ordered Mg₀.₂Zn₀.₈Sc [P4/mmm, no. 123], (110) slab, 9.3 Å film | HSE | DOS near EF (about ±0.2 eV) 0.821 states/eV per atom
intermetallic CaScAu₄, (110)-cut slab, about 10 Å thick, with Ag for the outermost Au | GGA-PBEsol | DOS near EF (about ±0.2 eV) 0.620 states/eV per atom
Sc4ZrRu5 [P4/mmm], (110) surface, 9.0 Å film | v2-sregTM | DOS near EF (about ±0.2 eV) 0.933 states/eV per atom
FePt2Ni [I-4m2], (100) surface, 3.7 Å film | GGA-PBEsol | DOS near EF (about ±0.2 eV) 1.099 states/eV per atom | maximum site-projected spin moment 3.204 μB
CaPtSn [P-62m], (10-10) surface, 12.7 Å film | GGA-PBEsol | DOS near EF (about ±0.2 eV) 0.508 states/eV per atom
intermetallic RhNi₃ [P6₃/mmc, no. 194] | GGA-PBEsol | DOS near EF (about ±0.2 eV) 1.642 states/eV per atom | degree of spin polarisation around EF -60.12 % | maximum site-projected spin moment 0.798 μB
BaNiGe (barium nickel germanide), (001)-cut slab, about 8 Å thick (on the ordered crystal's own axes), with Sn for the outermost Ge | HISS | DOS near EF (about ±0.2 eV) 0.548 states/eV per atom
CoNi [P-6m2], (11-20) surface, 6.1 Å film | BEEF-vdW | DOS near EF (about ±0.2 eV) 1.409 states/eV per atom | degree of spin polarisation around EF -79.95 % | maximum site-projected spin moment 1.941 μB
intermetallic Ti₈Zn [I4/mmm, no. 139], (001) slab, 7.8 Å film | r²SCAN | DOS near EF (about ±0.2 eV) 1.138 states/eV per atom
CaMnRuGe₂ (calcium manganese ruthenium germanide) [I4̄m2, no. 119] | r²SCAN | DOS near EF (about ±0.2 eV) 0.403 states/eV per atom | degree of spin polarisation around EF -17.52 % | maximum site-projected spin moment 3.317 μB
NiSbS [P213], (001) surface, 5.9 Å film | LDA | DOS near EF (about ±0.2 eV) 0.645 states/eV per atom
intermetallic V₁₁Ir [Immm, no. 71], (001) slab, 12.5 Å film | GGA-PBEsol | DOS near EF (about ±0.2 eV) 1.214 states/eV per atom